r²SCAN+rVV10 gives BiMnRhSe₄ [Pnma] a largest atomic magnetic moment of 4.27 μB, a saturation magnetic polarisation Js of 0.00 T and an energy by which FM order is favored over the best competing order of -33 meV per magnetic atom.
r2SCAN meta-GGA gives Y₂CoTi₂N₅ [C2/c] a largest atomic magnetic moment of 2.00 μB, a saturation magnetic polarisation Js of 0.00 T, a magnitude of the spin polarisation P at the Fermi energy of 0.00 % and an energy by which FM order is favored over the best competing order of -10 meV per magnetic atom.